formula  theory  minimum pair distance r_min around In sites [Å]
monoclinic InSe  PBE+D3(BJ)  2.689